Calculated properties

The (010) surface plane of Pt1 Si2 Ti1 in Pmc2<sub>1</sub>, #26 (film 9.4 angstroms in thickness) was studied in PBE, where its surface energy σ equals 1.26 J m-2.
Within PBEsol, the (11-20) surface plane of Ag1 In1 S1 Se1 in R3m, #160 (film 7.7 angstroms in thickness) is found to have a surface energy σ of 0.25 J m-2.
The (11-20) surface of CaCd2As2 in P-3m1 (8.9 Å film) was studied in CHGNet 0.3.0 (machine-learned potential), where its surface energy σ equals 0.29 J m-2.
The (010) surface plane of ordered TiSi<sub>0.5</sub>Ge<sub>0.5</sub> in P-6m2, #187 (film 5.2 angstroms in thickness) was studied in PBEsol, where its surface energy σ equals 1.81 J m-2.
Within PBE, the (11-20) surface plane of Co1 Ni1 Si4 in R-3m, #166 (film 3.8 angstroms in thickness) (remark: doubtful: it includes the strain energy of another functional's geometry) is found to have a surface energy σ of 1.43 J m-2.
The (11-20) surface plane of Mg3 S1 Te2 in P3m1, #156 (film 10.9 angstroms in thickness) was studied in SevenNet-l3i5 (machine-learned potential), where its surface energy σ equals 0.26 J m-2.
The (001) surface of tetragonal CsO2 in I4/mmm (7.1 Å film) was studied in PBEsol, where its surface energy σ equals 0.11 J m-2.
Within LDA, the (010) surface plane of Mn1 Nb1 in Cmmm, #65 (film 11.1 angstroms in thickness) (remark: doubtful: it includes the strain energy of another functional's geometry) is found to have a surface energy σ of 2.55 J m-2.
Within MACE-MPA-0+D3(BJ) (machine-learned potential), the (10-10) surface plane of H3 Li2 Na1 in P-3m1, #164 (film 5.3 angstroms in thickness) is found to have a surface energy σ of 0.93 J m-2.
The (110) surface plane of CsCl-type ruthenium monosilicide in Pm-3m, #221 (film 10.4 angstroms in thickness) was studied in PW91 (remark: doubtful: it includes the strain energy of another functional's geometry), where its surface energy σ equals 1.64 J m-2.
Within PBE, the (100) surface plane of HfO<sub>2</sub> (hafnium oxide) in P4<sub>2</sub>/nmc, #137 (film 14.1 angstroms in thickness) (remark: doubtful: it includes the strain energy of another functional's geometry) is found to have a surface energy σ of 1.13 J m-2.
Within PBE, the (100) surface of TaTiSi2 in Cmmm (10.7 Å film) is found to have a surface energy σ of 1.96 J m-2.